Simulation summary

Al2AsP (P4/mmm) was studied in rSCAN (remark: doubtful: the cell and its end members may not have kept one structure), where its energy of mixing from AlAs and AlP in the Fm-3m structure equals 18.68 meV/atom.